Simulation summary

monoclinic Ta₂ScLuO₈ [P2], ion: H, by: interstitial, directions: 3; a learned potential (on structures that it relaxed and DFT didn't); Em (H_i, 3D, MLIP): 1.046 eV
Mg2GeO4 [Fd-3m], ion: H, by: interstitial, directions: 3; a learned potential (on structures that it relaxed and DFT didn't); Em (H_i, 3D, MLIP): 0.208 eV